Calculated properties

| Crystal | Symmetry | Functional | Calculated band gap [eV] |
|---|---|---|---|
| ordered NaW1.5Mo1.5Se3 | P-6 | hybrid DFT (HSE06) | 0.58 |
| Rb2AgBiI6 | P-3m1 | r²SCAN+rVV10 | 2.17 |